Computed values

Within r2SCAN+D3(BJ)-ATM, CsLuO2 (space group No. 194) (in the RbLuO2 lattice) is found to have a lowest zone-center optical phonon frequency (negative if imaginary) of 44.98 cm⁻¹, a mean electronic dielectric constant ε∞ of 4.098, a zero-frequency electronic refractive index (directional average) of 2.024 and a signed birefringence (nε − nω) of -0.059.